Computed values

| Crystal | Space group | Method | Remark | Bulk modulus B [GPa] |
|---|---|---|---|---|
| Mn4FePtCo4 | P4mm | DFT (PBEsol) | - | 219 |
| FeAlSi2 | Cmcm | PET-OMat-S (machine-learned potential) | - | 150 |
| ZrPd2O6 | P-31m | MACE-MPA-0+D3(BJ) (machine-learned potential) | - | 192 |
| In5Sb3As2 | C2 | DFT (PBEsol) | - | 47 |
| Al3CdBi | P21/m | DFT (PBEsol) | - | 64 |
| Fe2Co2Al7 | C2/m | MACE-MPA-0 (machine-learned potential) | - | 134 |
| Co2NiSi2 | R3m | DFT (PBEsol) | - | 223 |
| LaSiBi2 | P4/mmm | DFT (r2SCAN) | - | 59 |
| YZnAsO | P4/nmm | MACE-MPA-0 (machine-learned potential) | - | 90 |
| BaFe2Si | P63/mmc | DFT (r2SCAN) | doubtful | 62 |
| YTi2Co2 | I4/mmm | MACE-MPA-0 (machine-learned potential) | - | 121 |
| Ta3PdAu2Zn6 | Cmmm | DFT (PBEsol) | - | 162 |